Calculated properties

We ran r²SCAN+U on NaBaCr2F9 (#14) and found that its crystal density is 4.24 g/cm³ and its formation energy ΔEcp relative to the most competing phases is -6 meV/atom.